Ge₂SbGaTe₂Se₃ (space group P3m1)
functional: DFT-r2SCAN
remark: doubtful: it includes the strain energy of another functional's geometry
energy of mixing ΔE_mix (reference states: Ge₂SbGaTe₅ and Ge₂SbGaSe₅, both in space group P3m1): 17.71 meV per atom